First-principles data

crystal, case, method, remark, result
unsupported 6-cation-layer HfO2 (001) slab cleaved from the antipolar Pbca phase, "indexed to lattice parameters 10.0, 5.2 and 5.0 Å, clean slab with relaxed in-plane lattice vectors, areas of the bulk-truncated slab", one-shot HSE06 on r2SCAN+rVV10 orbitals and geometries, not checked against measurements, specific surface energy (mean of both faces) 1.75 J/m^2; energy with respect to the bulk monoclinic (P21/c) phase 530.3 meV per cation; parent-crystal ΔE vs. bulk monoclinic (P21/c) 56.9 meV per cation
free-standing (011) slab of monoclinic (P21/c) ZrO2 with 8 cation layers, with 3 NH in place of 3 O per face in a 38 Å² surface unit cell, r2SCAN on r2SCAN+rVV10 geometries, not checked against measurements, "specific surface energy (mean of both faces, relative to the crystal and free NH3 and H2O at 0 K) 2.87 J/m^2; E − E_ref (ref.: bulk monoclinic P21/c with isolated NH3 and H2O at 0 K) 850.6 meV per cation; formation energy per NH replacing one O of the pristine slab, using NH3 and producing H2O (negative if favorable) 1.014 eV"
free-standing (110) slab of monoclinic (P21/c) Hf0.5Zr0.5O2 with 8 cation layers, "alternately stacked Hf and Zr planes, NH replacing O at a coverage of 3 per 38 Å² cell on each face", HSE06 on r2SCAN+rVV10 geometries, not checked against measurements, "specific surface energy (mean of both faces, relative to the crystal and free NH3 and H2O at 0 K) 2.78 J/m^2; E − E_ref (ref.: bulk monoclinic P21/c with isolated NH3 and H2O at 0 K) 828.9 meV per cation; parent-crystal ΔE vs. bulk monoclinic (P21/c) 0.1 meV per cation; formation energy per NH replacing one O of the pristine slab, using NH3 and producing H2O (negative if favorable) 1.067 eV"